Calculated properties

MnGeN2 [Pna21]; r2SCAN; volume per atom: 11.8 A^3/atom
AlInBaSi [Cmcm]; r2SCAN; volume per atom: 26.4 A^3/atom